DFT results

In6La5Mg [#71] / r2SCAN meta-GGA / interband ε2 (0.5 eV) 51 / interband ε2 (0.75 eV) 48 / interband ε2 (1 eV) 43 / interband ε2 (1.25 eV) 35 / interband ε2 (1.5 eV) 31 / interband ε2 (2 eV) 27